{"formula": "4H-SiC", "sg": "P63mc", "case": "W_i center, total magnetization (μB): 0 for q = +2, 1 for q = +1", "xc": "HISS", "remark": "this method missed its lab check", "double donor level (2+/+) above Ev [eV]": 1.48, "double donor level (2+/+) below Ec [eV]": 2.20}
{"formula": "2H-WSe2", "sg": "P63/mmc", "case": "La_W center", "xc": "DD-RSH-CAM", "remark": "the carriers may be the host's own; not converged with the cell's size; less sure for a partly filled d or f shell; this method missed its lab check", "acceptor level (0/−) above Ev [eV]": 0.44, "acceptor level (0/−) below Ec [eV]": 1.07, "double acceptor level (−/2−) above Ev [eV]": 0.85, "double acceptor level (−/2−) below Ec [eV]": 0.66}
{"formula": "ZrO2", "sg": "P42/nmc", "case": "Ru on Zr's site", "xc": "HSE", "remark": "less sure for a partly filled d or f shell; the host's gap may be too narrow", "transition level (4+/+) above Ev [eV]": 1.44, "transition level (4+/+) below Ec [eV]": 4.30, "donor level (+/0) above Ev [eV]": 2.34, "donor level (+/0) below Ec [eV]": 3.40, "acceptor level (0/−) above Ev [eV]": 3.11, "acceptor level (0/−) below Ec [eV]": 2.63}
{"formula": "HfSiO4", "sg": "I41/amd", "case": "vacancy of Hf next to a vacancy of O, in its lowest form at each charge", "xc": "HSE", "remark": "not checked against measurements", "triple acceptor level (2−/3−) above Ev [eV]": 4.79, "pressure dependence of the (-2/-3) level above EV, d(ET − EV)/dP [meV/GPa]": -5, "∂(E_CBM − ε(-2/-3))/∂P [meV/GPa]": 30}
{"formula": "N on an outer site of S in free-standing monolayer TiS3", "xc": "r2SCAN+rVV10", "remark": "such values missed their lab check", "donor level (+/0) above Ev [eV]": -0.51, "donor level (+/0) below Ec [eV]": 1.03, "vacuum-referenced (+1/0) charge transition level [eV]": -6.10, "acceptor level (0/−) above Ev [eV]": 0.32, "acceptor level (0/−) below Ec [eV]": 0.20, "vacuum-referenced (0/-1) charge transition level [eV]": -5.27}
{"formula": "ZnO", "case": "Ge_Zn center", "xc": "DD-RSH-CAM + a hydrogenic model with r2SCAN's band mass", "remark": "the host's gap may be too wide", "double donor level (2+/+) above Ev [eV]": 3.81, "double donor level (2+/+) below Ec [eV]": 0.13, "donor level (+/0) above Ev [eV]": 3.91, "donor level (+/0) below Ec [eV]": 0.03}
{"formula": "ZnSe", "case": "Si_Se center", "xc": "DD-RSH-CAM", "transition level (2+/0) above Ev [eV]": 0.85, "transition level (2+/0) below Ec [eV]": 2.23, "acceptor level (0/−) above Ev [eV]": 1.69, "acceptor level (0/−) below Ec [eV]": 1.39, "double acceptor level (−/2−) above Ev [eV]": 2.35, "double acceptor level (−/2−) below Ec [eV]": 0.73}
{"formula": "P_S point defect in suspended monolayer 1T-PtS2", "xc": "HSE", "remark": "such values missed their lab check", "donor level (+/0) above Ev [eV]": 0.26, "donor level (+/0) below Ec [eV]": 2.43, "vacuum-referenced (+1/0) charge transition level [eV]": -6.76, "acceptor level (0/−) above Ev [eV]": 1.50, "acceptor level (0/−) below Ec [eV]": 1.19, "vacuum-referenced (0/-1) charge transition level [eV]": -5.52}
{"formula": "Si", "case": "Ge_i center, μ_tot(q = +1) = 1 μB, μ_tot(q = 0) = 0 μB, q = 0 in a metastable atomic configuration", "xc": "r²SCAN", "remark": "one charge is never the lowest (negative U); this method missed its lab check", "donor level (+/0) above Ev [eV]": 0.57, "donor level (+/0) below Ec [eV]": 0.20}
{"formula": "monoclinic HfO2", "case": "Re_Hf center, μ_tot(q = -2) = 1 μB, μ_tot(q = -3) = 0 μB, q = -2 in a metastable atomic configuration", "xc": "r²SCAN", "remark": "one charge is never the lowest (negative U); this method missed its lab check", "triple acceptor level (2−/3−) above Ev [eV]": 4.01, "triple acceptor level (2−/3−) below Ec [eV]": 0.57}
{"formula": "h-BN (monolayer, free-standing), defect: Ti_N", "xc": "HSE", "remark": "the same atoms are lower as another defect; such values missed their lab check", "double donor level (2+/+) above Ev [eV]": -0.61, "vacuum-referenced (+2/+1) charge transition level [eV]": -7.18, "donor level (+/0) above Ev [eV]": 1.80, "vacuum-referenced (+1/0) charge transition level [eV]": -4.77, "acceptor level (0/−) above Ev [eV]": 4.34, "vacuum-referenced (0/-1) charge transition level [eV]": -2.23}
{"formula": "Ti_Mo with adjacent adsorbed H in monolayer 2H-MoTe2 without substrate", "xc": "rev-vdW-DF2", "remark": "the same atoms are lower as another defect; such values missed their lab check", "donor level (+/0) above Ev [eV]": -0.17, "donor level (+/0) below Ec [eV]": 1.27, "vacuum-referenced (+1/0) charge transition level [eV]": -5.25, "acceptor level (0/−) above Ev [eV]": 0.43, "acceptor level (0/−) below Ec [eV]": 0.68, "vacuum-referenced (0/-1) charge transition level [eV]": -4.65}
{"formula": "beta-Si3N4", "sg": "P63/m", "case": "Zn_Si center, total magnetization (μB): 2 for q = 0, 1 for q = -1", "xc": "HSE", "acceptor level (0/−) above Ev [eV]": 0.65, "acceptor level (0/−) below Ec [eV]": 5.11}
{"formula": "alpha-Al2O3", "sg": "R-3c", "case": "Rh on Al's site", "xc": "G0W0 from r2SCAN + r2SCAN relaxation energies", "remark": "less sure for a partly filled d or f shell; the host's gap may be too narrow; not converged with the cell's size; not checked against measurements", "donor level (+/0) above Ev [eV]": 2.50, "acceptor level (0/−) above Ev [eV]": 6.04}
{"formula": "W adatom on freestanding 1L-WS2 (2H, biaxial strain ε = +2%)", "xc": "rev-vdW-DF2", "remark": "the same atoms are lower as another defect; such values missed their lab check", "donor level (+/0) above Ev [eV]": 0.17, "donor level (+/0) below Ec [eV]": 1.28, "vacuum-referenced (+1/0) charge transition level [eV]": -5.70, "acceptor level (0/−) above Ev [eV]": 1.55, "acceptor level (0/−) below Ec [eV]": -0.10, "vacuum-referenced (0/-1) charge transition level [eV]": -4.32}
{"formula": "Al_Sn point defect in suspended monolayer 1T-SnS2", "xc": "HSE", "remark": "the defect holds the carrier little better than the perfect sheet does; such values missed their lab check", "double donor level (2+/+) above Ev [eV]": 0.01, "double donor level (2+/+) below Ec [eV]": 2.51, "vacuum-referenced (+2/+1) charge transition level [eV]": -7.43}
{"formula": "a vacancy of In beside a vacancy of Se in free-standing monolayer InSe", "xc": "r2SCAN+rVV10", "remark": "such values missed their lab check", "double donor level (2+/+) above Ev [eV]": -0.79, "double donor level (2+/+) below Ec [eV]": 2.86, "vacuum-referenced (+2/+1) charge transition level [eV]": -7.06, "donor level (+/0) above Ev [eV]": 0.80, "donor level (+/0) below Ec [eV]": 1.28, "vacuum-referenced (+1/0) charge transition level [eV]": -5.47}
{"formula": "InGaZnO4", "sg": "P2/m", "case": "Sb on Ga's site, with its cations ordered, net spin 1 μB at charge +1 and 0 μB at charge 0", "xc": "r²SCAN", "remark": "one charge is never the lowest (negative U); this method missed its lab check", "donor level (+/0) above Ev [eV]": 1.57, "donor level (+/0) below Ec [eV]": 0.22}
{"formula": "vanadium on Mo's site beside a vacancy of S in free-standing monolayer 2H-MoS2", "xc": "r2SCAN+rVV10 + SOC", "remark": "such values missed their lab check", "donor level (+/0) above Ev [eV]": -0.23, "donor level (+/0) below Ec [eV]": 1.96, "vacuum-referenced (+1/0) charge transition level [eV]": -6.35, "acceptor level (0/−) above Ev [eV]": 0.77, "acceptor level (0/−) below Ec [eV]": 0.96, "vacuum-referenced (0/-1) charge transition level [eV]": -5.35}
{"formula": "monoclinic Ga2O3", "case": "Ni_i center", "xc": "r2SCAN with HSE06 band edges", "remark": "a lower state may be missing; less sure for a partly filled d or f shell; an unsure finite-size correction; a charge may not be stable; the host's gap may be too narrow", "triple donor level (3+/2+) above Ev [eV]": 0.84, "triple donor level (3+/2+) below Ec [eV]": 3.35}
{"formula": "AlSb", "sg": "F-43m", "case": "interstitial Ta", "xc": "HSE", "remark": "a lower state may be missing; spin-orbit coupling matters here, and is left out; less sure for a partly filled d or f shell; this method missed its lab check", "double donor level (2+/+) above Ev [eV]": 0.64, "double donor level (2+/+) below Ec [eV]": 1.12, "donor level (+/0) above Ev [eV]": 1.04, "donor level (+/0) below Ec [eV]": 0.71, "acceptor level (0/−) above Ev [eV]": 1.41, "acceptor level (0/−) below Ec [eV]": 0.34}
{"formula": "bixbyite In2O3", "sg": "Ia-3", "case": "vanadium atom occupying an In lattice site, 6-fold O-coordinated In site, mean distance 2.19 Å, total magnetic moment 1 μB for q = +1 and 2 μB for q = 0", "xc": "r²SCAN", "remark": "one charge would lose its carrier to a band; this method missed its lab check", "donor level (+/0) above Ev [eV]": 1.95, "donor level (+/0) below Ec [eV]": -0.28}
{"formula": "Cl on O's site in free-standing monolayer BiOCl", "xc": "r2SCAN+rVV10", "remark": "the same atoms are lower as another defect; such values missed their lab check", "donor level (+/0) above Ev [eV]": 2.77, "donor level (+/0) below Ec [eV]": 0.42, "vacuum-referenced (+1/0) charge transition level [eV]": -4.94, "acceptor level (0/−) above Ev [eV]": 3.25, "acceptor level (0/−) below Ec [eV]": -0.05, "vacuum-referenced (0/-1) charge transition level [eV]": -4.46}
{"formula": "a vacancy of Se in free-standing monolayer GeSe (puckered)", "xc": "r2SCAN+rVV10 + SOC", "remark": "an unsure charge correction; such values missed their lab check", "double donor level (2+/+) above Ev [eV]": -0.53, "double donor level (2+/+) below Ec [eV]": 2.10, "vacuum-referenced (+2/+1) charge transition level [eV]": -5.50, "double acceptor level (−/2−) above Ev [eV]": 1.41, "double acceptor level (−/2−) below Ec [eV]": 0.16, "vacuum-referenced (-1/-2) charge transition level [eV]": -3.56}